IrAg2Cu3 in P2/m | SevenNet-l3i5 (machine-learned potential) | ΔHf 0.2 eV atom⁻¹
Zn₅STe₄ in Imm2 | Stillinger-Weber (force field) | shear modulus (VRH average) 26.53 GPa | Young's modulus E in the Hill approximation 70.58 GPa | polycrystalline Poisson's ratio ν (Hill average) 0.330 | longitudinal sound velocity vl (polycrystalline) 4.389 km/s | vt (polycrystal) 2.209 km/s | Debye temperature ΘD from the average sound velocity 247.2 K